Simulation summary

According to DFT-HSE06, Ar at an interstitial site in monoclinic HfO2 has a distance between Ar and its nearest neighbor O in the +2 charge state of 2.47 Å, a distance between Ar and its nearest neighbor O in the 0 charge state of 2.34 Å and a distance between Ar and its nearest neighbor O in the -1 charge state of 2.38 Å. At the transition-state theory on r2SCAN+rVV10 level, the reaction [C4H12NSi]* + Mo(PhEt)2 → [C4H12NSi]Mo(PhEt)* + PhEt (Mo(PhEt)2 = bis(ethylbenzene)molybdenum) at a full inhibitor layer of bis(dimethylamino)dimethylsilane (bound by SiMe2(NMe2)2 + H* → SiC4H12N* + C2H7N; 1.8 per nm²) on amorphous Al2O3 with 7.2×10¹⁴ OH/cm² (supercell area 1.11 nm², p_gas = 10 Pa) (remark: not checked against measurements; crowded by its periodic images; from a constrained structure, not a true saddle; one patch of a glass that a learned potential made; the slab has a lower form; with estimated vibrations) shows an Arrhenius activation energy of the surface reaction starting from the adsorbed state at 250 °C of 2.08 eV, a log10 of the attempt frequency for reaction from the adsorbed state in s⁻¹ at 250 °C of 12.2 and a log10 of the first-order rate constant for reaction of the adsorbed species, in s⁻¹, at 250 °C of -7.8. According to rev-vdW-DF2, the band of the antisymmetric Sn-H stretch of SnH3 bonded to Si (one mode per cell) at the reacting site after the step SnH4(g) → SnH3* + H* (at the two atoms of one dimer (bare Si and bare Si)) on clean Si(001)-(2×1) surface (cell covering 2.4 square nanometres) (remark: not checked against measurements; the product may have lower forms) has an infrared intensity per cell for polarization perpendicular to the surface of 5.2 km/mol. According to HSE06 on r2SCAN+rVV10 geometries, tetragonal (P42/nmc) ZrO2 with Gd on 6.25% of the cation sites and compensating vacancies on 1.56% of the O sites (clamped to the polar phase's (001) plane at -1% biaxial strain, in its own lowest orientation, one quasi-random Zr30Gd2O63 cell) (remark: the same calculation in r2SCAN+rVV10 missed its lab check) has a relative energy with respect to the ferroelectric Pca2_1 film of 4.9 meV per formula unit. According to ωB97M-V without VV10//ωB97X-D3(BJ), gaseous MoCl3(NMe2) (name: trichloro(dimethylamido)molybdenum) (remark: not checked against measurements) has an electronic contribution to the mean static polarizability of 18.3 Å3. At the DFT-r2SCAN level, Cu on Al's site paired with one Al vacancy in CuAl (space group C2/m) (cell with β = 125°) (remark: this method missed its lab check on diffusion in compounds; its lowest form is Cu vacancy plus 2 × Cu on Al's site) shows an effective energy of formation of the defect at 300 °C, stoichiometric crystal of 1.35 eV. At the rev-vdW-DF2//r2SCAN+rVV10 level, the reaction O(surface) + 2 HF(g) → 2 F(surface) + H2O(g) on fluorinated rutile SnO2(110) surface with 4.7 terminal and 4.7 bridging F atoms per nm², in which 3.1 O atoms per nm² are then each replaced by 2 F (simulation cell with a 1.29 nm² cross-section parallel to the surface) (remark: not checked against measurements; a rebuilt layer, which a real surface needn't reach; sensitive to the slab's thickness) shows a mean differential reaction energy over the range from zero to this coverage of -0.27 eV and an interval-averaged reaction energy (coverage from 2.3/nm² to the current coverage) of -0.64 eV. At the DFT-r2SCAN level, the Σ51 (117)[1-10] symmetric tilt grain boundary in bcc W shows a min. W-W interatomic distance, d_min of 2.60 Å. According to DFT-r2SCAN, interstitial C at the metastable form of the coincidence interface of RuAl(110) with O-terminated α-quartz SiO2(0001) (most stable interstitial site, one solute atom per 1.26 nm², matched at 10:6 surface cells, rotated by 0°, SiO2 strained by 1.1% and -1%) (remark: not checked against measurements; an idealized interface, with no sites tried inside the SiO2; the partner has distorted; the clean interface may be only metastable; the host has moments that may be an artifact; the interface was relaxed in a higher electronic state) has an E_segr vs interstitial solute in bulk RuAl (<0 = bound) of -1.14 eV. According to ωB97X-D3(BJ), the oxidative addition Ni(CO)3(g) + SiH2Cl2(g) → NiH(SiHCl2)(CO)3(g) (remark: the bond is only partly broken in the product) has a reaction entropy ΔS_r (298 K, 1 bar) of -155.0 J/(mol K) and a vibrational zero-point term in Δ_rH of 4.1 kJ/mol. At the ωB97M-V//ωB97X-D3(BJ) level, the gas-phase dissociative ionization e⁻ + ZrCl(OMe)3 → Zr(OMe)3⁺ + Cl + 2 e⁻ (remark: not checked against measurements) shows a thermochemical onset at 0 K of 11.07 eV. At the ωB97X-D3(BJ) level, gaseous GeCl2(OtBu) (name: (tert-butoxo)dichlorogermanium) shows a min. Ge-Cl distance (centre to ligand) of 2.145 Å, a longest Ge–Cl distance from the central atom to a ligand of 2.169 Å, a distance between the germanium and oxygen atoms of 1.757 Å, a θ_Cl-Ge-Cl of 108 deg, a smallest Cl–Ge–O valence angle of 103 deg and a θ_max(Cl–Ge–O) of 111 deg. At the DFT-r2SCAN level, H at an interstitial site in β-Si3N4 (space group P63/m, #176) (net charge -1 e) (remark: such values missed their lab check) shows an initial-state chemical shift of the nitrogen 1s binding energy, referenced to the perfect host, for the atom with the 3rd highest value among 3 distinct kinds located 2.1 Å from the centre of the defect of -1.17 eV, an initial-state chemical shift of the nitrogen 1s binding energy with respect to the defect-free host, averaged over 2 atoms 2.1 Å from the defect centre (2nd of 3 environments at that distance in descending order of value) of -0.89 eV, a mean initial-state N 1s core-level shift (ΔBE) from the perfect lattice for 2 atoms in the shell 2.1 Å from the defect center, highest in value of the shell's 3 environments of -0.72 eV, a N 1s XPS binding energy shift from the pristine host (initial-state approximation, one atom 2.3 Å away from the defect center) of -0.38 eV, a N 1s XPS binding energy shift from the pristine host (initial-state approximation, one atom 3.3 Å away from the defect center) of -0.42 eV and an initial-state chemical shift of the N 1s binding energy with respect to the defect-free host, averaged over 2 atoms located 3.4 Å from the center of the defect of -0.77 eV. At the harmonic transition-state theory on RPBE//rev-vdW-DF2 level, MoO2Cl2* → MoO2Cl* + Cl* on Mo(110) already carrying 6.2 × 10¹⁴ O adatoms/cm² (1.12 nm² of surface per periodic cell) (remark: the layer rearranges into a higher form than its reference, and a lower one may exist; an adsorbed state may be short-lived; it may split as it lands; no saddle, and the path may rise further; may be too fast, as any rise to the separated fragments isn't counted) shows a log10(k_f/s⁻¹) at 200 °C of 13.0, a log10(k_f/s⁻¹) at 300 °C of 13.1 and a log10(k_f/s⁻¹) at 400 °C of 13.1. According to r2SCAN-D4//ωB97X-D3(BJ), an intermediate of the gas-phase ligand exchange TiI4 + AlCl3 → TiClI3 + AlCl2I (singlet, with both the old and the new bonds) (remark: not checked against measurements) has a H(298 K) − ΣH(free reactants, 298 K) of -40.1 kJ/mol. At the PW6B95-D3(BJ)//ωB97X-D3(BJ) level, the gas-phase protolysis Mo(CH2CHCH2)Cp(CO)2 + CH3OH → Mo(CH3O)Cp(CO)2 + CH3CHCH2 (remark: the same calculation in ωB97M-V missed its lab check on transition metals' reaction enthalpies) shows an enthalpy change from reactants to products at 298 K of 51.3 kJ/mol.